Ru2Co2CuAl5 (P4/mmm), (110) surface, 4.2 Å film / HSE06 hybrid DFT / N(E) within ~0.2 eV of E_F: 0.308 states/eV per atom / spin polarization near the Fermi level: -8.40 % / maximum site-projected spin moment: 1.697 μ_B
Mg3Gd (Fm-3m), (110) surface, 5.1 Å film / PBEsol+U (remark: not the ground state) / N(E) within ~0.2 eV of E_F: 0.927 states/eV per atom / spin polarization near the Fermi level: 13.55 % / maximum site-projected spin moment: 7.032 μ_B
Hf6Sb2As (P-62m) / HSE06 hybrid DFT / N(E) within ~0.2 eV of E_F: 0.564 states/eV per atom
Ti2W2C3 (#12) / r2SCAN+SOC / N(E) within ~0.2 eV of E_F: 0.333 states/eV per atom
ordered Ba0.5Sr0.5Au2 (#191), (11-20) face, 4.8 Å film / PBEsol+D3(BJ) / N(E) within ~0.2 eV of E_F: 0.273 states/eV per atom
PdPtGe (#129), (100) face, 9.6 Å film / r2SCAN+SOC (remark: doubtful) / N(E) within ~0.2 eV of E_F: 0.376 states/eV per atom
BaMg5Pt2 (#71), (010) face, 4.1 Å film / v2-sregTM (remark: doubtful) / N(E) within ~0.2 eV of E_F: 0.545 states/eV per atom
lanthanum titanium trioxide (LaTiO3) (#12) / r2SCAN meta-GGA / N(E) within ~0.2 eV of E_F: 0.237 states/eV per atom
HfTaS2Se2 (#12), 2D sheet, 2 layers / HISS / N(E) within ~0.2 eV of E_F: 0.329 states/eV per atom
NbCu2 (#191), (11-20) face, 8.5 Å film / DFT (PBEsol) / N(E) within ~0.2 eV of E_F: 0.890 states/eV per atom
Ti6SnSb2 (P-62m), (10-10) surface, 12.4 Å film / DFT-LDA / N(E) within ~0.2 eV of E_F: 1.270 states/eV per atom
BaGaSbF (#129) / r2SCAN meta-GGA / N(E) within ~0.2 eV of E_F: 0.177 states/eV per atom
Mn2Fe5 (#2), (100) face, 8.7 Å film / r2SCAN meta-GGA / N(E) within ~0.2 eV of E_F: 0.742 states/eV per atom / spin polarization near the Fermi level: -59.35 % / maximum site-projected spin moment: 4.035 μ_B
Nb8Ru (I4/mmm) / GAM / N(E) within ~0.2 eV of E_F: 1.069 states/eV per atom
LaYAgCu (#216) / DFT (PBEsol) / N(E) within ~0.2 eV of E_F: 0.838 states/eV per atom / mean Fermi speed: 3.569 10⁵ m/s / VRH shear modulus G: 21.39 GPa / Young's modulus (Voigt–Reuss–Hill average): 58.02 GPa / elastic modulus C11: 91.24 GPa / elastic modulus C12: 55.37 GPa
BaAg3Sb2 (#12), (100) face, 7.9 Å film / DFT-LDA / N(E) within ~0.2 eV of E_F: 0.212 states/eV per atom